First-principles data

HfSe2 (Pca21) was studied in GGA-PBEsol, where its average volume per atom equals 22.2 Å^3/atom.
Neutral O_i in GaTaO4 (Pnc2) (24-atom host supercell) was studied in r²SCAN, where its greatest distance moved by any host atom equals 0.996 Å.
Within TASK, Y2TiPt3Al4 (P-4m2) is found to have a density of electronic states g(E) within roughly 0.4 eV on either side of the Fermi level of 0.588 states/eV per atom.
Within PBEsol+DMFT, the (001) facet of CrSbSe (P213) (9.4 Å slab) is found to have a highest long-lived on-site d-electron moment in the paramagnetic (PM) phase of 3.910 μB and a largest instantaneous d-electron local moment of 4.053 μB.
The (001) facet of TlAt (Fm-3m) (14.0 Å slab) was studied in GGA-PBEsol, where its surface formation energy equals 0.10 J/m2.
Within GGA-PBEsol, a neutral In vacancy (site 1 of 2) in Cu4In3AlO8 (C2/m) (32-atom cell, from the pure elements) is found to have an energy of formation of 5.24 eV.
Within r²SCAN, B2 CoFe (Pm-3m) is found to have a density of electronic states g(E) within roughly 0.4 eV on either side of the Fermi level of 0.441 states/eV per atom, a spin polarization around the Fermi energy of -39.95 % and a maximum site-projected spin moment of 3.031 μB. In experiments on it, the ordered moment is 2.9 μB (for Fe, ordered alloy, neutron diffraction and magnetometer).
The (11-20) facet of CsPdO6I (P312) (10.3 Å slab) was studied in r2SCAN+D3(BJ)-ATM, where its ionisation energy equals 6.21 eV.
Within r²SCAN, Ga substituting for Ge (next to 6 Te) in Sn2Ge4SeTe5 (Pm) (1 in 8) (remark: doubtful: the cells may differ in a second way, such as a distortion that only some of them made, so their differences needn't come from the stated change) is found to have a unit cell dimension a of 4.516 Å, a lattice parameter b of 4.180 Å, a length of lattice vector c of 18.57 Å, an avg. dopant–NN distance (6 neighbors) of 3.082 Å and a volume change per atom of -1.630 %.
Within HSE, C substituting for P (site 1 of 2) in Ga5P2AsSb2 (C2) (1 in 6) is found to have a computed maximum bandgap in the neighbourhood of the Fermi energy of 0.605 eV and a computed energy of the lowest unoccupied state relative to the highest occupied state of 0.000 eV.
Within TASK, a neutral As vacancy (site 4 of 7) in Ga8As7Sb (Pm) (32-atom cell) is found to have a computed maximum bandgap in the neighbourhood of the Fermi energy of 0.220 eV and a computed energy of the lowest unoccupied state relative to the highest occupied state of 0.000 eV.
MgAuO2 (Cmmm) was studied in r²SCAN, where its average volume per atom equals 12.0 Å^3/atom.
The (100) facet of BaZn2Bi2 (I4/mmm) (7.5 Å slab) was studied in HSE, where its workfunction equals 3.48 eV.
Mg2ScZn (I4/mmm) was studied in HSE, where its density of electronic states g(E) within roughly 0.4 eV on either side of the Fermi level equals 0.407 states/eV per atom.
The (100) facet of Hf2Nb2CN2 (Imm2) (11.0 Å slab) was studied in GGA-PBEsol, where its density of electronic states g(E) within roughly 0.2 eV on either side of the Fermi level equals 0.442 states/eV per atom.
Within HSE, Zn_Al in MgLa3Al2 (P4/mmm) (1 out of 8) is found to have a density of electronic states g(E) within roughly 0.4 eV on either side of the Fermi level of 0.575 states/eV per atom.